Computed values

| Formula | Space group | Method | Result |
|---|---|---|---|
| Cl1 Gd1 O3 Ti1 | No. 12 | r²SCAN shifted to the HSE06 gap | refractive index (589 nm, 41° from c) 2.06; real part of the refractive index for E ∥ b at 589 nm 2.07; n (λ = 589 nm, E at 25° to a) 2.11 |
| F6 Hg1 Tl1 Y1 | No. 149 | r²SCAN shifted to the HSE06 gap | n$_o$(589 nm) 1.63; refractive index along the c axis at 589 nm 1.60 |